Compound; Space group; Functional; Mixing energy relative to Cs2Rb2AuBr3 and Cs2Rb2AuI3 in the Cmmm structure [meV/atom]
AuRb2Cs2IBr2; Cmmm, no. 65; rMS-RPBEl; 8.182